Simulation summary

formula; space group; system; theory; valence band maximum below the vacuum level [eV]
Ag2MgSiSe3S; Cm; (001) surface, ending in half a plane of Ag over Se, from the bulk band edges; r²SCAN; 5.1